First-principles data

amorphous SiO2 bearing 4.1 silicon-bound CH3 groups per square nanometer, surface C atom (bonded to 3 H, and to C of the adsorbate; 1.4 Å above the adsorbate-free surface's top heavy atom) beside reacted acetone (turned into C4H9O (with CH3 from the slab, on Si)), adsorption density 0.69 nm⁻²
functional: HSE06 ΔSCF on r2SCAN+rVV10 geometries
remark: its lab check passed, but had no case like this; one small patch, and a learned potential made the glass; other products may be lower
core-level C 1s binding energy (from the vacuum level of the adsorbate-free surface, calibrated to one measured line): 290.02 eV

CoSi2(111) without adsorbates, its outer trilayer consisting of one Co plane between two Si planes, C atom (bonded to 2 H, and to Si and Co of the surface) of intact adsorbed CH2, adsorption density 0.91 nm⁻²
functional: PBEsol ΔSCF on r2SCAN+rVV10 geometries
remark: its lab check passed, but had no case like this
core-level C 1s binding energy (from the Fermi level, calibrated to one measured line): 282.66 eV

clean Mo(110), C atom (in C4H10Al; bonded to 2 H, C and Al, and to Mo of the surface) of reacted AlEt3 (split into C4H10Al (on Mo) and C2H5 (on Mo)), adsorption density 0.89 nm⁻²
functional: RPBE ΔSCF on r2SCAN+rVV10 geometries
remark: its lab check passed, but had no case like this; other products may be lower
core-level C 1s binding energy (from the Fermi level, calibrated to one measured line): 283.68 eV

bare α-Al2O3(0001), C atom (bonded to H and 2 C) of intact adsorbed pyrrole, coverage 0.73 per nm²
functional: HSE06 ΔSCF on r2SCAN+rVV10 geometries
core-level C 1s binding energy (from the vacuum level of the adsorbate-free surface, calibrated to one measured line): 290.03 eV

clean Co(0001), C atom (in C3H9Si; bonded to 3 H and Si; one of 3 alike) of reacted SiHMe3 (split into C3H9Si (on Co) and H (on Co)), adsorption density 1.19 nm⁻²
functional: r2SCAN ΔSCF on r2SCAN+rVV10 geometries
remark: its lab check passed, but had no case like this; other products may be lower
core-level C 1s binding energy (from the Fermi level, calibrated to one measured line): 283.40 eV

clean Cu(100), C atom (bonded to H, N and C, and to Cu of the surface; one of 2 alike) of intact adsorbed pyridine, adsorption density 0.99 nm⁻²
functional: PBEsol ΔSCF on r2SCAN+rVV10 geometries
remark: its lab check passed, but had no case like this
core-level C 1s binding energy (from the Fermi level, calibrated to one measured line): 284.95 eV

Ir(111), with a quarter layer of O in fcc hollows (2×2), C atom (bonded to O, and to Ir of the surface) of intact adsorbed CO, coverage 0.98 per nm²
functional: RPBE ΔSCF on r2SCAN+rVV10 geometries
core-level C 1s binding energy (from the Fermi level, calibrated to one measured line): 285.90 eV

gaseous tetrahydrofuran (THF), C atom (bonded to 2 H, O and C; one of 2 alike), isolated molecule
functional: PBEsol ΔSCF on r2SCAN+rVV10 geometries
core-level C 1s binding energy (from the vacuum level, calibrated to one measured line): 291.94 eV
core-level C 1s binding-energy shift (relative to C bonded to 4 H in gaseous CH4): 1.10 eV

gaseous N,N'-dimethyl-2,4-pentanediimine (enamine) (Hnacnac), C atom (bonded to 3 H and C; C-C 1.50 Å), isolated molecule
functional: PBEsol ΔSCF on r2SCAN+rVV10 geometries
core-level C 1s binding energy (from the vacuum level, calibrated to one measured line): 290.69 eV
core-level C 1s binding-energy shift (relative to C bonded to 4 H in gaseous CH4): -0.15 eV

β-Si3N4(0001) with 6.0 NH2 and 6.0 NH per nm², C atom (bonded to 3 H and C; one of 2 alike) of intact adsorbed ZnEt2, coverage 0.67 per nm²
functional: HSE06 ΔSCF on r2SCAN+rVV10 geometries
remark: its lab check passed, but had no case like this
core-level C 1s binding energy (from the vacuum level of the adsorbate-free surface, calibrated to one measured line): 288.59 eV

hydroxylated monoclinic HfO2(-111) surface (2.3 terminal OH/nm², 2.3 bridging OH/nm²), C atom (in C8H20HfN2; bonded to 3 H and C; one of 4 alike) of the adsorbed product of the step O-H* + O-Hf(NEt2)3* → (O)2Hf(NEt2)2* + HNEt2 (earlier: Hf(NEt2)4 binds at O-H and loses NEt2 as HNEt2), adsorption density 0.76 nm⁻²
functional: HSE06 ΔSCF on r2SCAN+rVV10 geometries
remark: its lab check passed, but had no case like this; the product may have lower forms
core-level C 1s binding energy (from the vacuum level of the adsorbate-free surface, calibrated to one measured line): 289.81 eV

pristine RuAl(110), C atom (bonded to 2 H, C and Al, and to Ru of the surface; C-C 1.53 Å, C-Al 2.01 Å, C-surface Ru 2.52 Å) of intact adsorbed AlEt3, adsorption density 1.00 nm⁻²
functional: RPBE ΔSCF on r2SCAN+rVV10 geometries
remark: its lab check passed, but had no case like this
core-level C 1s binding energy (from the Fermi level, calibrated to one measured line): 283.46 eV